Simulation summary

PET-MAD-S 1.6 (machine-learned potential) run on SnPbSi (Cm) finished: volume = 31.8 Å³ per atom
AM05 run on AgCu (P3m1), -2.25% (11-20) biaxial strain, out-of-plane dimension fixed finished: density of states within about 0.2 eV of the Fermi level = 0.283 states/eV per atom, mean Fermi velocity = 11.18 10⁵ m/s
DFT-PBEsol run on Ti2Ru3RhAl2 (P4/mmm), +1% biaxial strain parallel to (001) finished: theoretical band gap = 0.00 eV
DFT-r2SCAN run on RuCo2NiSi8 (Pmmm), -0.75% biaxial strain in the (001) plane finished: longest distance from Ru to its first shell of neighbours = 2.418 Å, strain normal to the (001) plane = 0.723 %
DFT-r2SCAN run on NaBiHf2O6 (P4/mmm), at 10 GPa finished: volume = 12.8 Å³ per atom
MACE-MPA-0 (machine-learned potential) run on ScSbSe2Te, two-dimensional crystal, strained +1% along both in-plane axes finished: energy relative to the unstrained cell = 1.523 meV/atom, mean in-plane stress, positive in tension = 0.836 N/m
r²SCAN+D3(BJ) run on MoReS2Se2 (P-6m2), uniaxial strain ε = +1% along [1-100] finished: density of states within about 0.2 eV of the Fermi level = 0.407 states/eV per atom
PBE+D3(BJ) run on PtTe (R-3m), +2% biaxial strain parallel to (0001) finished: lattice constant a = 4.042 Å, lattice constant c = 19.11 Å, density = 11.89 g/cm³, mean distance to the nearest neighbour = 2.620 Å, shortest distance from Te to its first shell of neighbours = 2.620 Å, longest distance from Te to its first shell of neighbours = 2.620 Å; vs experiment: unstrained PtTe (ZrCl type, R-3m): a = 3.963, c = 19.983 Å (monoclinic structure described in idealised rhombohedral symmetry, hexagonal axes)